Computed values

compound & system & method & remark & reaction energy relative to isolated adsorbed species, without coadsorbate interactions [eV] \\
\hline
dissociation of adsorbed AlClF$_{2}$ into AlF$_{2}$* and Cl* on Al-terminated Al$_{3}$Ta(110) & - & optB88-vdW//rev-vdW-DF2 & this method puts whole depositions too far uphill & 0.72 \\
the reaction Mo(C2H5)I3* → MoI3* + C2H5* on Mo(110) & - & rev-vdW-DF2 & this method puts whole depositions too far uphill; a bond is so stretched that an adsorbate may be little more than its pieces & -0.46 \\
the reaction SiN(C(CH3)(NCH(CH3)2))(CH(CH3)2)* → iPr-amd* + Si* on Co(0001) & iPr-amd: N,N'-diisopropylacetamidinate & RPBE//rev-vdW-DF2 & not checked against measurements & 0.81 \\
dissociation of adsorbed NiI$_{2}$ into adsorbed NiI and I on the Al/Ni-terminated NiAl(110) surface & - & optB88-vdW//rev-vdW-DF2 & this method puts whole depositions too far uphill & 0.29 \\